Computed values

| Compound | Case | Functional | Remark | Core-level O 1s binding energy (from the vacuum level of the adsorbate-free surface, calibrated to one measured line) [eV] |
|---|---|---|---|---|
| Si(100)-(2×1), with one H on each dimer atom | O atom (bonded to 2 Si of the surface) of reacted N2O (split into N2 (with no bond to the surface) and O (on Si)), coverage 0.85 per nm² | PBEsol ΔSCF on r2SCAN+rVV10 geometries | other products may be lower | 536.03 |